DFT results

Q: What does r2SCAN+rVV10 give for a film of technetium(0001) (P6$_3$/mmc) on VFeSb(110) (F-43m) (remark: this method failed a lab check: work of separation)?
A: The work of separation is 4.25 J/m².

Task: estimate the r2SCAN+rVV10 result for antimony(0001) bonded to niobium pentoxide (111) (B-type pentoxide type) (remark: this method failed a lab check: a work of adhesion's change between two substrates).
Answer: work of separation 0.30 J/m², work of adhesion (at most twice the metal's surface energy) 0.30 J/m² and contact angle 90 degrees

Task: estimate the r2SCAN+rVV10 result for a film of SrCaGe(101) (Pnma) on Ca$_2$ZnN$_2$(110) (I4/mmm).
Answer: work of separation 1.18 J/m², shortest distance across 2.08 Å and interface dipole -0.73 eV

Task: estimate the r2SCAN+rVV10 result for a film of PtSn(10-10) (P6$_3$/mmc) on antimony trisulfide (100) (Pnma) (remark: this method failed a lab check: work of separation).
Answer: work of separation 0.45 J/m²

Q: What does r2SCAN+rVV10 give for ruthenium(0001) bonded to potassium chloride (001) (rock salt type) (remark: this method failed a lab check: a work of adhesion's change between two substrates)?
A: The work of separation is 0.47 J/m², the work of adhesion (at most twice the metal's surface energy) is 0.47 J/m² and the contact angle is 149 degrees.

Q: What does r2SCAN+rVV10 give for a film of tantalum(100) (Im-3m) on GeAsSe(001) (Pnna) (remark: this method failed a lab check: work of separation)?
A: The work of separation is 3.21 J/m².

Task: estimate the r2SCAN+rVV10 result for a film of scandium monosilicide (010) (Cmcm) on AlInAs$_2$(100) (P-4m2) [zincblende (110)] (remark: this method failed a lab check: work of separation).
Answer: work of separation 1.41 J/m²

Task: estimate the r2SCAN+rVV10 result for a film of yttrium oxyfluoride (0001) (R-3m) on PbTi$_3$O$_7$(001) (P2$_1$/m).
Answer: work of separation 1.21 J/m², shortest distance across 2.00 Å and interface dipole -0.48 eV